First-principles data

[r2SCAN] (100) tetragonal ZrV2Ga4 surface [I4/mmm], outermost layer 2 Ga, subsurface ZrV2: surface energy = 1.92 J/m2
[r²SCAN+rVV10] Ca2MgZnBi4 [I-4m2], neutral Ca vacancy, Ca-rich: formation energy = 2.73 eV